Calculated properties

optB88-vdW run on Co4Pt2Ni in C2/m, (100) surface, 8.5 Å film finished: density of states N(E) averaged over approximately EF ± 0.2 eV = 1.271 states/eV per atom, near-EF spin polarization = -67.16 %, maximum local spin moment = 1.914 μB
GGA-PBE run on Ag₂ScLi₂ in C2/m finished: density of states N(E) averaged over approximately EF ± 0.2 eV = 0.457 states/eV per atom
GGA-PBE run on ZnMg₂(001) surface in C2/c, 12.4 Å thick film finished: density of states N(E) averaged over approximately EF ± 0.2 eV = 0.359 states/eV per atom
r²SCAN run on TiZrSi₄ in Amm2 finished: density of states N(E) averaged over approximately EF ± 0.2 eV = 0.208 states/eV per atom
DFT-LDA run on Al₃GaIn₂As₆(100) surface in C2/m, 6.8 Å thick film finished: density of states N(E) averaged over approximately EF ± 0.2 eV = 0.276 states/eV per atom
r²SCAN run on tetragonal CsO₂(001) surface, 7.1 Å thick film finished: density of states N(E) averaged over approximately EF ± 0.2 eV = 2.202 states/eV per atom
GGA-PBE run on VTiO₄(100) surface in I-4m2, 5.7 Å thick film finished: density of states N(E) averaged over approximately EF ± 0.2 eV = 0.272 states/eV per atom, near-EF spin polarization = 76.46 %, maximum local spin moment = 0.637 μB
GGA-PBEsol run on moncheite (PtTe₂) finished: density of states N(E) averaged over approximately EF ± 0.2 eV = 0.419 states/eV per atom
GGA-PBEsol run on Ni₃Fe₂, (100) slab, slab thickness ca. 7 Å, Miller indices {211} in the underlying cubic lattice, Pt substitution at the outermost Ni positions finished: density of states N(E) averaged over approximately EF ± 0.2 eV = 1.113 states/eV per atom, near-EF spin polarization = -66.17 %, maximum local spin moment = 2.900 μB
DFT-LDA run on Zn₂CaSi₂(100) surface in Imm2, 8.2 Å thick film finished: density of states N(E) averaged over approximately EF ± 0.2 eV = 0.370 states/eV per atom
GGA-PBEsol run on Al₂RhLi(110) surface in Fm-3m, 10.6 Å thick film finished: density of states N(E) averaged over approximately EF ± 0.2 eV = 0.419 states/eV per atom
GGA-PBEsol run on CoNiGeSi in Pmn21, (010) surface, 10.5 Å film finished: density of states N(E) averaged over approximately EF ± 0.2 eV = 0.680 states/eV per atom